First-principles data

Compound  System  Functional  Remark  Closest Cu-Si separation at the solute atom [Å]  Closest Cu-Ta separation at the solute atom [Å]  net Bader charge of the Cu solute [e]  V_Voronoi of the Cu solute [Å^3]
Cu substituting for Co at the coincidence interface of Si-terminated CoSi2(111) with bcc Ta(110)  most stable site, one solute atom per 1.22 nm², matched at 5:8 surface cells, rotated by 24.7°, Ta strained by 0.5% and -1.5%  r2SCAN  an idealized interface, with no sites tried inside the Ta  2.39  2.80  -0.50  13.6